PET-OMat-S (machine-learned potential) run on CoFeNiPt in Pmmm, no. 47, under biaxial strain of +2.4% in the (010) plane finished: E_strain = 8.956 meV per atom, average in-plane normal stress (+ tensile, − compressive) = 4.655 GPa
DFT (r2SCAN) run on HfSSe3Sn, free-standing 2D crystal, biaxial in-plane strain ε = -1.5% finished: E_strain = 5.435 meV per atom, mean normal membrane stress (tension positive) = -1.359 N/m